DFT results

r2SCAN+rVV10 predicts that Rb2K2ZnSb2 [R-3m] has a mean Bader basin volume (Rb) of 34.6 Å³, a mean Bader basin volume (K) of 27.3 Å³, a mean Bader basin volume (Zn) of 30.5 Å³ and a mean Bader basin volume (Sb) of 69.6 Å³.
r2SCAN+rVV10 gives C$_{6}$H$_{11}$I$_{3}$N$_{2}$ [No. 2] a mean Bader basin volume (C) of 9.6 Å³, a mean Bader basin volume (H) of 6.4 Å³, a mean Bader basin volume (N) of 11.2 Å³ and a mean Bader basin volume (I) of 48.4 Å³.
DFT-r2SCAN predicts that YCu$_{2}$ [No. 74] has a mean Bader basin volume (Y) of 15.8 Å³ and a mean Bader basin volume (Cu) of 18.6 Å³.
DFT-r2SCAN predicts that Mn$_{7}$GaN$_{2}$ [No. 123] has a mean Bader basin volume (Mn) of 12.5 Å³, a mean Bader basin volume (Ga) of 17.9 Å³ and a mean Bader basin volume (N) of 9.6 Å³.
DFT-r2SCAN gives Sc$_{3}$Ru$_{3}$Ge$_{2}$B [No. 189] a mean Bader basin volume (Sc) of 9.8 Å³, a mean Bader basin volume (Ru) of 18.5 Å³, a mean Bader basin volume (Ge) of 19.9 Å³ and a mean Bader basin volume (B) of 8.9 Å³.
DFT-r2SCAN predicts that LaMgCu2 [P63/mmc] has a mean Bader basin volume (La) of 25.0 Å³, a mean Bader basin volume (Mg) of 8.4 Å³ and a mean Bader basin volume (Cu) of 25.0 Å³.
DFT-r2SCAN gives MgAg$_{2}$Zn$_{2}$Ga$_{2}$ [No. 12] a mean Bader basin volume (Mg) of 6.3 Å³, a mean Bader basin volume (Ag) of 20.2 Å³, a mean Bader basin volume (Zn) of 14.6 Å³ and a mean Bader basin volume (Ga) of 20.6 Å³.
r2SCAN+rVV10 predicts that C$_{11}$H$_{14}$ClN$_{3}$O$_{3}$S [No. 2] has a mean Bader basin volume (C) of 9.8 Å³, a mean Bader basin volume (H) of 4.1 Å³, a mean Bader basin volume (O) of 18.0 Å³, a mean Bader basin volume (N) of 12.9 Å³, a mean Bader basin volume (S) of 22.6 Å³ and a mean Bader basin volume (Cl) of 34.6 Å³.
DFT-r2SCAN predicts that CaLa$_{2}$Ag$_{6}$ [No. 191] has a mean Bader basin volume (Ca) of 15.2 Å³, a mean Bader basin volume (La) of 23.6 Å³ and a mean Bader basin volume (Ag) of 26.2 Å³.
DFT-r2SCAN gives BaPd$_{6}$Au$_{6}$ [No. 71] a mean Bader basin volume (Ba) of 22.5 Å³, a mean Bader basin volume (Pd) of 16.2 Å³ and a mean Bader basin volume (Au) of 19.5 Å³.
DFT-r2SCAN predicts that AgZn2 [Cm] has a mean Bader basin volume (Ag) of 17.3 Å³ and a mean Bader basin volume (Zn) of 14.1 Å³.
DFT-r2SCAN gives CdAu2F12 [C2/c] a mean Bader basin volume (Cd) of 14.3 Å³, a mean Bader basin volume (Au) of 11.3 Å³ and a mean Bader basin volume (F) of 14.9 Å³.
DFT-r2SCAN predicts that Hf$_{3}$MnB$_{7}$ [No. 63] has a mean Bader basin volume (Hf) of 12.0 Å³, a mean Bader basin volume (Mn) of 8.9 Å³ and a mean Bader basin volume (B) of 8.9 Å³.
r2SCAN+rVV10 predicts that Tl3Np2PuS6 [C2/m] has a mean Bader basin volume (Tl) of 30.3 Å³, a mean Bader basin volume (Np) of 20.9 Å³, a mean Bader basin volume (Pu) of 20.7 Å³ and a mean Bader basin volume (S) of 28.4 Å³.
DFT-r2SCAN predicts that YCo4Ga [P6/mmm] has a mean Bader basin volume (Y) of 14.6 Å³, a mean Bader basin volume (Co) of 13.9 Å³ and a mean Bader basin volume (Ga) of 16.0 Å³.
DFT-r2SCAN gives BaCa6O(PO4)4 [R-3m] a mean Bader basin volume (Ba) of 24.1 Å³, a mean Bader basin volume (Ca) of 11.7 Å³, a mean Bader basin volume (P) of 2.8 Å³ and a mean Bader basin volume (O) of 15.2 Å³.